Computed values

Crystal; Symmetry; System; Functional; Remark; Result
PbFI; P4/nmm; sheet, 1-layer slab; HSE06; -; theoretical Eg (direct) 3.636 eV
indium sesquitelluride(10-11) slab; R-3c; 9.2-Å-thick slab; HSEsol; doubtful: this k-mesh is coarse for a metal; electron affinity χ 4.91 eV
FeRh3Al2(101) slab; P4/mmm; 11.2-Å-thick slab; HSE06; doubtful: it includes the strain energy of another functional's geometry; γ_surf 2.44 J/m2
Sc3Hf4Zr4(110) slab; Immm; 7.7-Å-thick slab; HSE03; doubtful: it includes the strain energy of another functional's geometry; γ_surf 1.62 J/m2
La2Pd3Ga4Sn; P-4m2; neutral interstitial H, 30 atoms per supercell, pure elements as reference; MS1; doubtful: it includes the strain energy of another functional's geometry; defect formation enthalpy ΔHf -0.06 eV
Ca4Mg2Co3Rh; C2; -; PBEsol; -; theoretical bandgap energy 0.00 eV
Sc2InSe(11-20) slab; P6_3/mmc; 7.3-Å-thick slab; HSE06; doubtful: it includes the strain energy of another functional's geometry; γ_surf 0.97 J/m2
Fe4CoPd2Cu; P4/mmm; -; MACE-MPA-0 (machine-learned potential); -; average volume per atom 12.9 Å³/atom
Ti2V3C4; C2/m; W atom occupying a vanadium lattice site (5-fold site), 1 out of 9; PBEsol; -; mean density of states in a window of roughly ±0.4 eV centred on EF 0.412 states/eV per atom
Zr2PdGa; P4/mmm; (110) surface, 8.5 Å film; HSE06; -; mean density of states in a window of roughly ±0.2 eV centred on EF 0.728 states/eV per atom
Sb4AsTe7; P-3m1; Si atom occupying an As lattice site, 1 out of 4; rVV10; -; "a 4.418 Å; cell parameter along the c axis 23.40 Å; mean dopant–neighbour distance over the 6 closest atoms 2.996 Å; relative change in volume per atom -0.217 %"
La2CdZnAs2O2; P-4m2; neutral As vacancy, supercell of 32 atoms; HSE06; -; "theoretical maximum gap around the Fermi energy 0.629 eV; theoretical energy gap between occupied and unoccupied states 0.000 eV"